DFT results

Within DFT (LDA), Cr<sub>3</sub>Ru<sub>3</sub>P<sub>2</sub> (Pm) (with the lattice vectors of Mo<sub>3</sub>Ru<sub>3</sub>P<sub>2</sub>) is found to have a density of states within about 0.2 eV of the Fermi level of 0.848 states/eV per atom and a largest spin moment on one atom of 0.013 μB.